First-principles data

With DFT (PBEsol), we obtain for AlAs2Ga2P [P3m1] (-0.75% equibiaxial strain in (11-20)) (remark: doubtful) a total (electronic + ionic) dielectric constant of 13.3.